DFT results

crystal & space group & case & functional & remark & result \\
\hline
amorphous indium gallium zinc oxide with an atomic ratio of In:Ga:Zn = 1:3:2 & - & O atom (bonded to 1 Ga and 3 Zn; 3.56 Å from the defect) at an O vacancy (charge +2; the missing O was bonded to 2 In and 2 Zn; nearest metals In at 2.0 Å, In at 2.2 Å, Zn at 2.7 Å, Zn at 3.2 Å and Zn at 3.7 Å) & r2SCAN & not checked against measurements; a learned potential made the glass; without the cell's charged background, about 0.2 eV higher per unit of positive charge; with the core hole its sign may differ & O 1s BE shift (initial state only) vs. mean O BE of the defect-free film 0.55 eV; initial-state O 1s core-level binding energy shift relative to the same atom in the defect-free structure -0.01 eV \\
the reaction chain-C6* → CCCCC* + C* on Ru/Si-terminated CsCl-type RuSi(110) & - & chain-C6: a chain of bare carbon atoms & rev-vdW-DF2 & not checked against measurements & Δ$_r$E for separately adsorbed species 0.64 eV \\
gaseous GeHI & - & name: iodogermylene & ωB97M-V//ωB97X-D3(BJ) & - & vertical IP 9.04 eV \\
gas-phase dissociative electron attachment e⁻ + SiMe2(OiPr) → SiMe2⁻ + OiPr & - & - & ωB97M-V//ωB97X-D3(BJ) & not checked against measurements & thermochemical threshold E$_{th}$(0 K) 3.35 eV \\
a-InGaZnO$_4$ & - & reaction Ga-O + H2 → Ga-H + H-O of one molecule with one Ga-O bond, attack on Ga with 5 O ligands, at one bond of length 1.89 Å selected for a low TS, leaving O attached to 2 Ga and 1 Zn at 96° and 149° relative to the bond & r²SCAN+rVV10 & a learned potential made the glass; other bonds change too & ZPE correction to the energy of the reactant complex (relative to the isolated molecule and pristine glass) 0.18 eV \\
Si(100)-(2×1):H with one H on each dimer atom & - & etch step (*Si)2(*SiH)SiH + HF(g) → (*Si)2SiHF + *SiH2 (HF breaking the Si-Si dimer bond), 1.18 nm² surface cell & r²SCAN+rVV10 & not checked against measurements & E$_{ads}$ of the reactant prior to reaction (more negative = stronger binding) -0.23 eV; ΔE$_{rxn}$ (separated reactants → product) -1.25 eV \\
the gas-phase reaction CH2CCHC(CH2)OH → CH2C(OH)CHCCH + H & - & - & r²SCAN+rVV10//PBE0-D3(BJ) & not checked against measurements & reaction enthalpy at 298 K 331.6 kJ mol⁻¹ \\
gaseous BCl2(NSi2H6) & - & name: dichloro(disilylamino)borane & ωB97X-D3(BJ) & - & r(B-Cl) (center to ligand) 1.766 Å; d(B–N) 1.402 Å; bond angle ∠(Cl–B–Cl) 117 °; ∠Cl–B–N 121 ° \\
rutile SnO$_2$ & P4$_2$/mnm & C replacing O (C$_\text{O}$), in the q = +4 charge state & r2SCAN & metastable, as the same atoms form a lower defect; a lower, rearranged state exists & Bader atomic charge at a single Sn site (distance to defect centre: 2.8 Å) 2.48 e; Bader atomic charge at a single O site (distance to defect centre: 2.9 Å) -1.24 e; Bader atomic charge at a single Sn site (distance to defect centre: 3.1 Å) 2.54 e; Bader atomic charge at a single O site (distance to defect centre: 3.3 Å) -1.26 e; Bader atomic charge at a single O site (distance to defect centre: 3.5 Å) -1.27 e; Bader atomic charge at a single Sn site (distance to defect centre: 3.6 Å) 2.54 e \\
thermal ALD of IrAl on Al/Ir-terminated IrAl(110) from IrCl(CO)3, then AlCl3, then H2 & - & doses: 10 Pa for 2 s then 100 Pa for 10 s then 100 Pa for 10 s, with 5 s purges & a mean-field microkinetic model on RPBE//rev-vdW-DF2 (worse than guessing on published processes) & this model missed its lab check; growth from the precursor alone may be false; the model has no sink for the precursor's carbon, so any that stays limits growth; saturation is unsure, as dense layers rebuild the surface; self-limited growth, off the film's composition & net growth per cycle of aluminum at a deposition temperature of 100 °C 0.00 atoms/nm²; net growth per cycle of iridium at a deposition temperature of 100 °C 0.54 atoms/nm²; net growth per cycle of aluminum at a deposition temperature of 200 °C 0.00 atoms/nm²; net growth per cycle of iridium at a deposition temperature of 200 °C 7.9 atoms/nm²; net growth per cycle of aluminum at a deposition temperature of 300 °C 0.00 atoms/nm²; net growth per cycle of iridium at a deposition temperature of 300 °C 9.6 atoms/nm² \\
amorphous HfO$_2$ with a surface OH density of 6.7 nm⁻² & - & O atom (bonded to C and Si; O-C 1.42 Å, O-Si 1.64 Å) of intact adsorbed Si(OEt)4, coverage 0.84 × 10¹⁴ cm⁻² & r²SCAN+rVV10 & one small patch, and a learned potential made the glass; a bond of the surface opens & vertical distance above the highest heavy atom of the adsorbate-free surface 0.6 Å \\
Al on Hf's site in a stack of amorphous HfO2 between W(110) electrodes with 6.2 more O per nm² & - & 9.3 Å from the electrode's outer plane at interface 2, in the amorphous HfO2, at a site bonded to 7 O, 8.8×10¹³ per cm² & r2SCAN & one site in one model & defect charge state with E$_F$ aligned to the electrode Fermi level -1 e; Bader charge transfer from defect to electrode, in electrons gained by the electrode -0.37; QTAIM atomic charge of Al 2.57 e; distance from the Al atom to its nearest bonded neighbour, O 1.78 Å \\